Simulation summary

Na5H7Se4O18 (space group P-1), Te_Se (site 1 of 2), 1 out of 4
functional: PBE
lattice constant a: 6.120 Å
lattice constant b: 7.517 Å
lattice constant c: 10.14 Å
mean distance from the doped site to its 4 nearest neighbours: 1.851 Å
change in volume per atom: 2.217 %

A15 trichromium silicide, As_Si, 1 out of 8
functional: PBEsol
lattice constant a: 4.472 Å
mean distance from the doped site to its 12 nearest neighbours: 2.519 Å
change in volume per atom: 0.458 %

NiHfO3 (nickel hafnium oxide) (space group R-3)
functional: PBE
lattice constant a: 5.341 Å
lattice constant c: 13.99 Å

Be2YN2Br (space group P-6m2)
functional: PBE
lattice constant a: 3.139 Å
lattice constant c: 8.807 Å
density: 4.746 g/cm³
mean distance to the nearest neighbour: 2.045 Å
shortest distance between two atoms: 1.914 Å

W2MoSi6 (tungsten molybdenum silicide) (space group C2/m)
functional: PBE
lattice constant a: 12.06 Å
lattice constant b: 4.565 Å
lattice constant c: 4.552 Å
density: 8.526 g/cm³
mean distance to the nearest neighbour: 2.610 Å
β of the conventional cell: 100.7 °

La3AlC (lanthanum aluminum carbide) (space group Pm-3m)
functional: PBEsol
lattice constant a: 5.131 Å

YCo4B (yttrium cobalt boride) (space group P6/mmm), Hf_Y (20-fold site), 1 out of 6
functional: PBEsol
lattice constant a: 4.885 Å
lattice constant c: 6.774 Å
mean distance from the doped site to its 20 nearest neighbours: 3.006 Å
change in volume per atom: -1.283 %

magnesium thiochromite (MgCr2S4) (space group Fd-3m), Pd_Cr, Pd doping level: 12.5%
functional: r2SCAN
lattice constant a: 10.18 Å
mean distance from the doped site to its 6 nearest neighbours: 2.461 Å
change in volume per atom: 0.255 %

HfTaO4 (space group R-3m)
functional: PBE
lattice constant a: 3.546 Å
lattice constant c: 17.64 Å
density: 10.98 g/cm³
mean distance to the nearest neighbour: 2.175 Å
shortest distance between two atoms: 2.170 Å

K5Sr2Sb3 (space group I4/mmm)
functional: PBEsol
lattice constant a: 5.656 Å
lattice constant c: 25.38 Å
density: 3.011 g/cm³
mean distance to the nearest neighbour: 3.508 Å
mean distance from Sr to its 4 nearest neighbours: 3.325 Å

WMoS2Se2 (space group P-3m1), Fe_W, 1 out of 6
functional: r²SCAN+D3(BJ)
lattice constant a: 3.239 Å
lattice constant c: 25.26 Å
mean distance from the doped site to its 6 nearest neighbours: 2.456 Å
change in volume per atom: -0.247 %

BaSrHf2O6 (space group P4/mmm)
functional: PBE
lattice constant a: 4.179 Å
lattice constant c: 8.358 Å
density: 7.711 g/cm³
mean distance to the nearest neighbour: 2.253 Å
mean distance from Ba to its 12 nearest neighbours: 2.981 Å

wurtzite beryllium telluride
functional: PBEsol
lattice constant a: 3.948 Å
lattice constant c: 6.520 Å

Al2GaP2As (space group P3m1)
functional: r2SCAN
lattice constant a: 3.912 Å
lattice constant c: 9.587 Å
density: 3.405 g/cm³
mean distance to the nearest neighbour: 2.378 Å
shortest distance between two atoms: 2.364 Å

CuZn (space group R-3m)
functional: PBEsol
lattice constant a: 2.618 Å
lattice constant c: 12.49 Å

Co-Ni-Al compound CoNi2Al3 (space group P-3m1), Au_Ni, Au doping level: 16.7%
functional: PBEsol
lattice constant a: 4.080 Å
lattice constant c: 5.013 Å
mean distance from the doped site to its 8 nearest neighbours: 2.607 Å
change in volume per atom: 3.899 %

Ti-Ag-Li compound Ti2AgLi (space group P4mm)
functional: PBE
lattice constant a: 2.893 Å
lattice constant c: 8.327 Å

MoTaS2Se2 (space group P-6m2)
functional: PBE+D3(BJ)
lattice constant a: 3.289 Å
lattice constant c: 12.29 Å

titanium orthosilicate (TiSiO4) (space group Pnc2), vanadium-on-Ti substitution, 1 out of 4
functional: PBE
lattice constant a: 4.769 Å
lattice constant b: 4.377 Å
lattice constant c: 5.213 Å
mean distance from the doped site to its 6 nearest neighbours: 1.942 Å
change in volume per atom: -0.619 %

Ba2ZrTiO6 (barium zirconium titanium oxide) (space group P4/mmm)
functional: r2SCAN
lattice constant a: 5.784 Å
lattice constant c: 4.127 Å
density: 6.130 g/cm³
mean distance to the nearest neighbour: 2.187 Å
mean distance from Ba to its 12 nearest neighbours: 2.901 Å

Li-Y-Cu compound LiYCu4 (space group F-43m)
functional: PBEsol
lattice constant a: 7.049 Å

A15 triniobium germanide, Zr_Nb, 1 out of 24
functional: r2SCAN
lattice constant a: 5.160 Å
mean distance from the doped site to its 14 nearest neighbours: 3.031 Å
change in volume per atom: 0.786 %

Ga4AlP5 (space group R3m), Sn substituting for Ga (site 4 of 4), 8.33% Sn
functional: PBEsol
lattice constant a: 3.882 Å
lattice constant c: 47.28 Å
mean distance from the doped site to its 4 nearest neighbours: 2.528 Å
change in volume per atom: 1.924 %

Sn2GeSi3N8 (space group C2), In substituting for Si (site 1 of 2), 1 in 6
functional: PBE
lattice constant a: 9.968 Å
lattice constant b: 6.905 Å
lattice constant c: 7.062 Å
mean distance from the doped site to its 4 nearest neighbours: 2.117 Å
change in volume per atom: 4.746 %

Mo3ReS6Se2 (space group Cm)
functional: r²SCAN+D3(BJ)
lattice constant a: 25.67 Å
lattice constant b: 3.196 Å
lattice constant c: 5.536 Å

NbZrO4 (space group P-4m2), Si substituting for Nb, under -2.4% of biaxial strain in the (001) plane, 1 in 4
functional: PBEsol
lattice constant a: 3.473 Å
lattice constant c: 5.092 Å
mean distance from the doped site to its 8 nearest neighbours: 2.140 Å
change in volume per atom: -0.755 %

w-aluminium nitride, Zn_Al, Zn doping level: 25%
functional: PBEsol
lattice constant a: 3.120 Å
lattice constant c: 5.127 Å
mean distance from the doped site to its 4 nearest neighbours: 1.976 Å
change in volume per atom: 2.568 %

ordered Hf0.5Ti0.5C (space group R-3m)
functional: PBE
lattice constant a: 3.192 Å
lattice constant c: 15.56 Å

ordered Zr0.25Ti0.75Si (space group Pm)
functional: PBE
lattice constant a: 5.101 Å
lattice constant b: 3.685 Å
lattice constant c: 6.676 Å

SbNbS4 (space group P-6m2), Sn substituting for Nb, 1 in 4
functional: PBE+D3(BJ)
lattice constant a: 3.478 Å
lattice constant c: 11.93 Å
mean distance from the doped site to its 6 nearest neighbours: 2.656 Å
change in volume per atom: 3.329 %

InAlO3 (indium aluminum oxide) (space group R32)
functional: r2SCAN
lattice constant a: 5.185 Å
lattice constant c: 13.60 Å

Na3AgO (space group Pm-3m)
functional: PBEsol
lattice constant a: 4.598 Å
density: 3.294 g/cm³
mean distance to the nearest neighbour: 2.489 Å
mean distance from Ag to its 12 nearest neighbours: 3.251 Å